compound  symmetry  method  result
CoPd2Se4  C2/m, #12  HSE06  calculated band gap 0.00 eV
ZrTi2SnC  P4/mmm, #123  r2SCAN  sizes of spin moments (with spin-orbit coupling, Ti) 0.38 μB